Q: What does DFT (PBEsol) give for Pb2TaO4 [I4/mmm]?
A: The volume is 15.0 Å³ per atom.